First-principles data

- SnPd₅La (space group P4/mmm): r2SCAN unscreened plasma energy of free electrons 3.91 eV, least unscreened plasma energy over polarisations 3.57 eV, lowest plasmon 9.00 eV, sunlight absorbed by an opaque piece 47 %, daylight through a 10 nm film 21 %, width of hyperbolic range 0.00 eV
- ZrAsH (space group P6̄m2): r2SCAN energy of formation -1.07 eV/atom
- TiHSeBr (space group R3m): HSE06 computed least direct gap 2.16 eV, computed band gap with spin-orbit coupling 1.71 eV
- Pd₇La₃Ge₂ (space group I4/mmm): r2SCAN electrons per atom (filled shells, Ge 4s) 1.4, band centre from the Fermi level (filled shells, Ge 4s) -9.28 eV, electrons per atom (filled shells, Ge 4p) 2.8, band centre from the Fermi level (filled shells, Ge 4p) -3.38 eV
- Gd3Ru2Ge3 (space group Cmcm), 155Gd Mössbauer spectrum: r2SCAN mean isomer shift against a source in SmPd3 0.40 mm/s
- Pt₃Ge (space group Cmcm): r2SCAN plasma frequency 3.74 eV, rms Fermi velocity 4.37 ×10⁵ m/s, resistivity times mean free path 17.3 ×10⁻¹⁶ Ω m², lowest plasma frequency 3.21 eV, highest plasma frequency 4.49 eV, resistivity times mean free path along best axis 12.9 ×10⁻¹⁶ Ω m²
- MnNi2AgN (space group P4/mmm): r2SCAN volume 11.5 Å³/atom
- IrSb₂ (space group P2₁/c), 121Sb Mössbauer spectrum: r2SCAN mean isomer shift against InSb 0.29 mm/s
- SnAl₂Sc₈ (space group C2/m): r2SCAN electrons per atom (filled shells, Sc 3d) 1.9, band centre from the Fermi level (filled shells, Sc 3d) -1.21 eV, electrons per atom (filled shells, Al 3p) 2.7, band centre from the Fermi level (filled shells, Al 3p) -2.18 eV, electrons per atom (filled shells, Sn 5s) 1.4, band centre from the Fermi level (filled shells, Sn 5s) -7.89 eV
- In₃AuLa₃Ge₂ (space group P6̄2m): r2SCAN bulk modulus 68 GPa
- Rh₅RuTi₆ (space group Immm): r2SCAN absorption of a small sphere in water (400 to 700 nm) 9.8 μm²/μm³, absorption of a small sphere in water (700 to 1350 nm) 6.7 μm²/μm³
- MgNiGe2 (space group P4/nmm): r2SCAN unscreened plasma energy of free electrons 5.96 eV, least unscreened plasma energy over polarisations 2.74 eV, lowest plasmon 16.50 eV, sunlight absorbed by an opaque piece 39 %, daylight through a 10 nm film 19 %, width of hyperbolic range 0.08 eV